DFT results

wurtzite GaN (P63mc), Mn on Ga's site next to O on N's site, charge +1, spin 2, about Cs symmetry, nucleus: Ga with 4 N at 1.94 to 1.98 Å, 3.13 Å from the atom with the most spin, mean of 2 alike by r²SCAN on HSE06 geometries (remark: the isotropic part lacks core polarization; in a test radical the isotropic part was over 25% off the all-electron value) → isotropic hyperfine parameter a(⁶⁹Ga) 11.0 MHz, ⁶⁹Ga anisotropic hyperfine parameter b (A∥ = a + 2b) 0.64 MHz
α-cristobalite SiO₂(101) surface with 4.9 single silanol groups per nm², band of the Si-O stretch of OH bonded to Si (mixed with the bend of OH bonded to Si; motion of the slab's own bonds; 6 modes per cell) at the reacting site after the step Hf-O-H* + TiCl4 → Hf-O-TiCl3* + HCl (earlier: HfCl4 binds at O-H and loses Cl as HCl, then H2O replaces the grafted group's Cl with OH, releasing HCl (three times)), A_cell = 1.6 nm² by r²SCAN+rVV10 (remark: not checked against measurements; the product may have lower forms) → per-cell infrared absorption intensity for light polarized normal to the surface 190 km/mol